First-principles data

monoclinic Y2SiC2N6 in C2/m, #12 by DFT-LDA (remark: doubtful: it includes the strain energy of another functional's geometry) → mixing energy relative to Y2C3N6 and Y2Si3N6 in the C2/m structure 276.8 meV/atom
orthorhombic Y2Si2CN6 in Immm, #71 by DFT-LDA (remark: doubtful: it includes the strain energy of another functional's geometry) → mixing energy relative to Y2C3N6 and Y2Si3N6 in the C2/m structure 247.2 meV/atom